DFT results

r2SCAN + spin-orbit coupling + Boltzmann transport with a constant mean free path run on CaNi2As2 (I4/mmm), r2SCAN-relaxed structure (remark: the same calculation in r2SCAN missed its lab check) finished: low-field Hall coefficient R_0 for H ∥ a at T = 295 K = 1.66 ×10⁻¹⁰ m³/C, ordinary part of the weak-field Hall coefficient at 295 K for H//c (R_H < 0 if electron-like) = -0.345 ×10⁻¹⁰ m³/C, orientationally averaged weak-field ordinary Hall coefficient at 295 K = 0.994 ×10⁻¹⁰ m³/C
HSE06 + Boltzmann transport with a constant mean free path run on beta-lithium aluminide (Fd-3m), r2SCAN-relaxed structure (remark: the same calculation in r2SCAN missed its lab check; the mean Hall coefficient's sign depends on the scattering that is assumed) finished: low-field Hall coefficient R_0 at T = 295 K = 1.20 ×10⁻¹⁰ m³/C
HSE06 + Boltzmann transport with a constant relaxation time run on BaOs2P2 (I4/mmm), r2SCAN-relaxed structure (remark: the same calculation in r2SCAN missed its lab check on Hall coefficients for a constant mean free path; so anisotropic that a polycrystal's value can lie far from the mean) finished: low-field Hall coefficient R_0 for H ∥ a at T = 295 K = 3.61 ×10⁻¹⁰ m³/C, ordinary part of the weak-field Hall coefficient at 295 K for H//c (R_H < 0 if electron-like) = -9.31 ×10⁻¹⁰ m³/C, orientationally averaged weak-field ordinary Hall coefficient at 295 K = -0.695 ×10⁻¹⁰ m³/C
HSE06 + Boltzmann transport with a constant mean free path run on YAuSi (P6_3/mmc), r2SCAN-relaxed structure (remark: the same calculation in r2SCAN missed its lab check; the mean Hall coefficient's sign depends on the scattering that is assumed) finished: low-field Hall coefficient R_0 for H ∥ a at T = 295 K = -7.05 ×10⁻¹⁰ m³/C, ordinary part of the weak-field Hall coefficient at 295 K for H//c (R_H < 0 if electron-like) = 3.84 ×10⁻¹⁰ m³/C, orientationally averaged weak-field ordinary Hall coefficient at 295 K = -3.42 ×10⁻¹⁰ m³/C
LAK + Boltzmann transport with a constant mean free path run on LaAuSb (P63/mmc), r2SCAN structure (remark: the same calculation in r2SCAN missed its lab check; without dispersion, so weakly bound layers or chains may lie too far apart; its Fermi surface is small, so slight doping could change this greatly) finished: low-field Hall coefficient R_0 for H ∥ a at T = 295 K = 16.7 ×10⁻¹⁰ m³/C, ordinary part of the weak-field Hall coefficient at 295 K for H//c (R_H < 0 if electron-like) = 185 ×10⁻¹⁰ m³/C, orientationally averaged weak-field ordinary Hall coefficient at 295 K = 72.8 ×10⁻¹⁰ m³/C
r2SCAN + Boltzmann transport with a constant mean free path run on Li2AuGe (F-43m), r2SCAN-relaxed structure (remark: this method missed its lab check) finished: low-field Hall coefficient R_0 at T = 295 K = 2.00 ×10⁻¹⁰ m³/C
LAK + Boltzmann transport with a constant mean free path run on La2CCl (R-3m), r2SCAN-relaxed structure (remark: the same calculation in r2SCAN missed its lab check; so anisotropic that a polycrystal's value can lie far from the mean) finished: low-field Hall coefficient R_0 for H ∥ a at T = 295 K = -2.88 ×10⁻¹⁰ m³/C, ordinary part of the weak-field Hall coefficient at 295 K for H//c (R_H < 0 if electron-like) = -4.79 ×10⁻¹⁰ m³/C, orientationally averaged weak-field ordinary Hall coefficient at 295 K = -3.51 ×10⁻¹⁰ m³/C
r2SCAN + Boltzmann transport with a constant relaxation time run on Hf5NiSn3 (P6_3/mcm), r2SCAN-relaxed structure (remark: this method missed its lab check on Hall coefficients for a constant mean free path; a component's sign depends on the scattering that is assumed; so anisotropic that a polycrystal's value can lie far from the mean) finished: low-field Hall coefficient R_0 for H ∥ a at T = 295 K = -1.67 ×10⁻¹⁰ m³/C, ordinary part of the weak-field Hall coefficient at 295 K for H//c (R_H < 0 if electron-like) = -6.05 ×10⁻¹⁰ m³/C, orientationally averaged weak-field ordinary Hall coefficient at 295 K = -3.13 ×10⁻¹⁰ m³/C
HSE06 + Boltzmann transport with a constant relaxation time run on TaNiTe2 (Pmna), crystal structure from r²SCAN, lattice constants ordered c < b < a (remark: the same calculation in r2SCAN missed its lab check on Hall coefficients for a constant mean free path; without dispersion, so weakly bound layers or chains may lie too far apart; so anisotropic that a polycrystal's value can lie far from the mean) finished: low-field Hall coefficient R_0 for H ∥ a at T = 295 K = -10.0 ×10⁻¹⁰ m³/C, ordinary low-field Hall coefficient R_H for B ∥ b at 295 K (negative for electrons) = 12.1 ×10⁻¹⁰ m³/C, ordinary part of the weak-field Hall coefficient at 295 K for H//c (R_H < 0 if electron-like) = -18.9 ×10⁻¹⁰ m³/C, orientationally averaged weak-field ordinary Hall coefficient at 295 K = -5.59 ×10⁻¹⁰ m³/C
r2SCAN + Boltzmann transport with a constant mean free path run on D023 zirconium trialuminide (I4/mmm), r2SCAN-relaxed structure (remark: this method missed its lab check; a component's sign depends on the scattering that is assumed) finished: low-field Hall coefficient R_0 for H ∥ a at T = 295 K = -2.10 ×10⁻¹⁰ m³/C, ordinary part of the weak-field Hall coefficient at 295 K for H//c (R_H < 0 if electron-like) = 1.19 ×10⁻¹⁰ m³/C, orientationally averaged weak-field ordinary Hall coefficient at 295 K = -1.00 ×10⁻¹⁰ m³/C
r2SCAN + Boltzmann transport with a constant mean free path run on ScAuSi (P-6m2), r2SCAN structure (remark: this method missed its lab check; a component's sign depends on the scattering that is assumed; the bands' parts of the mean Hall coefficient nearly cancel, so unequal scattering could change even its sign) finished: low-field Hall coefficient R_0 for H ∥ a at T = 295 K = -29.8 ×10⁻¹⁰ m³/C, ordinary part of the weak-field Hall coefficient at 295 K for H//c (R_H < 0 if electron-like) = 64.6 ×10⁻¹⁰ m³/C, orientationally averaged weak-field ordinary Hall coefficient at 295 K = 1.66 ×10⁻¹⁰ m³/C
LAK + Boltzmann transport with a constant relaxation time run on LiNi2Sn (Fm-3m), r2SCAN structure (remark: the same calculation in r2SCAN missed its lab check on Hall coefficients for a constant mean free path; the lattice has imaginary phonons at 295 K in one or more functionals) finished: low-field Hall coefficient R_0 at T = 295 K = 0.494 ×10⁻¹⁰ m³/C
r2SCAN + spin-orbit coupling + Boltzmann transport with a constant relaxation time run on Pt3Al (Pm-3m), r2SCAN-relaxed structure (remark: the same calculation in r2SCAN missed its lab check on Hall coefficients for a constant mean free path; the lattice has imaginary phonons at 295 K in one or more functionals) finished: low-field Hall coefficient R_0 at T = 295 K = 0.891 ×10⁻¹⁰ m³/C
LAK + Boltzmann transport with a constant relaxation time run on LuAu3 (Pmmn), r2SCAN structure, axes a < c < b (remark: the same calculation in r2SCAN missed its lab check on Hall coefficients for a constant mean free path; the mean Hall coefficient's sign depends on the scattering that is assumed) finished: low-field Hall coefficient R_0 for H ∥ a at T = 295 K = -2.69 ×10⁻¹⁰ m³/C, ordinary low-field Hall coefficient R_H for B ∥ b at 295 K (negative for electrons) = -2.80 ×10⁻¹⁰ m³/C, ordinary part of the weak-field Hall coefficient at 295 K for H//c (R_H < 0 if electron-like) = 0.499 ×10⁻¹⁰ m³/C, orientationally averaged weak-field ordinary Hall coefficient at 295 K = -1.66 ×10⁻¹⁰ m³/C
LAK + Boltzmann transport with a constant mean free path run on Hf2Ni2Sn (P4_2/mnm), r2SCAN-relaxed structure (remark: the same calculation in r2SCAN missed its lab check; the mean Hall coefficient's sign depends on the scattering that is assumed) finished: low-field Hall coefficient R_0 for H ∥ a at T = 295 K = -5.98 ×10⁻¹⁰ m³/C, ordinary part of the weak-field Hall coefficient at 295 K for H//c (R_H < 0 if electron-like) = 10.8 ×10⁻¹⁰ m³/C, orientationally averaged weak-field ordinary Hall coefficient at 295 K = -0.381 ×10⁻¹⁰ m³/C
LAK + Boltzmann transport with a constant mean free path run on HfMoGe (Pnma), r²SCAN geometry, b < a < c setting (remark: the same calculation in r2SCAN missed its lab check; a component's sign depends on the scattering that is assumed) finished: low-field Hall coefficient R_0 for H ∥ a at T = 295 K = 3.45 ×10⁻¹⁰ m³/C, ordinary low-field Hall coefficient R_H for B ∥ b at 295 K (negative for electrons) = -4.76 ×10⁻¹⁰ m³/C, ordinary part of the weak-field Hall coefficient at 295 K for H//c (R_H < 0 if electron-like) = 2.31 ×10⁻¹⁰ m³/C, orientationally averaged weak-field ordinary Hall coefficient at 295 K = 0.331 ×10⁻¹⁰ m³/C
r2SCAN + Boltzmann transport with a constant mean free path run on YNi2 (Fd-3m), r2SCAN structure (remark: this method missed its lab check; the mean Hall coefficient's sign depends on the scattering that is assumed; the bands' parts of the mean Hall coefficient nearly cancel, so unequal scattering could change even its sign) finished: low-field Hall coefficient R_0 at T = 295 K = -1.54 ×10⁻¹⁰ m³/C
r2SCAN + spin-orbit coupling + Boltzmann transport with a constant relaxation time run on platinum(II,IV) oxide (Pm-3n), r2SCAN-relaxed structure (remark: the same calculation in r2SCAN missed its lab check on Hall coefficients for a constant mean free path) finished: low-field Hall coefficient R_0 at T = 295 K = 3.75 ×10⁻¹⁰ m³/C
HSE06 + Boltzmann transport with a constant relaxation time run on IrGe4 (P3_121), r2SCAN-relaxed structure (remark: the same calculation in r2SCAN missed its lab check on Hall coefficients for a constant mean free path; so anisotropic that a polycrystal's value can lie far from the mean) finished: low-field Hall coefficient R_0 for H ∥ a at T = 295 K = 11.7 ×10⁻¹⁰ m³/C, ordinary part of the weak-field Hall coefficient at 295 K for H//c (R_H < 0 if electron-like) = 35.8 ×10⁻¹⁰ m³/C, orientationally averaged weak-field ordinary Hall coefficient at 295 K = 19.7 ×10⁻¹⁰ m³/C
PBEsol + Boltzmann transport with a constant mean free path run on AuCu3-type LaPb3, r2SCAN-relaxed structure (remark: the same calculation in r2SCAN missed its lab check; the mean Hall coefficient's sign depends on the scattering that is assumed) finished: low-field Hall coefficient R_0 at T = 295 K = 1.32 ×10⁻¹⁰ m³/C
LAK + Boltzmann transport with a constant mean free path run on Ca2Ag7 (Cmcm), r²SCAN geometry, b < a < c setting (remark: the same calculation in r2SCAN missed its lab check) finished: low-field Hall coefficient R_0 for H ∥ a at T = 295 K = 4.40 ×10⁻¹⁰ m³/C, ordinary low-field Hall coefficient R_H for B ∥ b at 295 K (negative for electrons) = 3.38 ×10⁻¹⁰ m³/C, ordinary part of the weak-field Hall coefficient at 295 K for H//c (R_H < 0 if electron-like) = 4.14 ×10⁻¹⁰ m³/C, orientationally averaged weak-field ordinary Hall coefficient at 295 K = 3.97 ×10⁻¹⁰ m³/C
HSE06 + Boltzmann transport with a constant mean free path run on SrNbO3 (Pnma), crystal structure from r2SCAN, cell edges a, c, b in order of increasing length (remark: the same calculation in r2SCAN missed its lab check) finished: low-field Hall coefficient R_0 for H ∥ a at T = 295 K = -3.07 ×10⁻¹⁰ m³/C, ordinary low-field Hall coefficient R_H for B ∥ b at 295 K (negative for electrons) = -3.13 ×10⁻¹⁰ m³/C, ordinary part of the weak-field Hall coefficient at 295 K for H//c (R_H < 0 if electron-like) = -3.04 ×10⁻¹⁰ m³/C, orientationally averaged weak-field ordinary Hall coefficient at 295 K = -3.08 ×10⁻¹⁰ m³/C
r2SCAN + spin-orbit coupling + Boltzmann transport with a constant mean free path run on Y3Tl5 (Cmcm), r²SCAN geometry, b < a < c setting (remark: the same calculation in r2SCAN missed its lab check; a component's sign depends on the scattering that is assumed) finished: low-field Hall coefficient R_0 for H ∥ a at T = 295 K = -0.003 ×10⁻¹⁰ m³/C, ordinary low-field Hall coefficient R_H for B ∥ b at 295 K (negative for electrons) = -5.22 ×10⁻¹⁰ m³/C, ordinary part of the weak-field Hall coefficient at 295 K for H//c (R_H < 0 if electron-like) = -0.809 ×10⁻¹⁰ m³/C, orientationally averaged weak-field ordinary Hall coefficient at 295 K = -2.01 ×10⁻¹⁰ m³/C
PBEsol + Boltzmann transport with a constant relaxation time run on alpha-La3Al11, r2SCAN-relaxed structure, a < b < c (remark: the same calculation in r2SCAN missed its lab check on Hall coefficients for a constant mean free path; the mean Hall coefficient's sign depends on the scattering that is assumed) finished: low-field Hall coefficient R_0 for H ∥ a at T = 295 K = -3.77 ×10⁻¹⁰ m³/C, ordinary low-field Hall coefficient R_H for B ∥ b at 295 K (negative for electrons) = 0.095 ×10⁻¹⁰ m³/C, ordinary part of the weak-field Hall coefficient at 295 K for H//c (R_H < 0 if electron-like) = 0.658 ×10⁻¹⁰ m³/C, orientationally averaged weak-field ordinary Hall coefficient at 295 K = -1.00 ×10⁻¹⁰ m³/C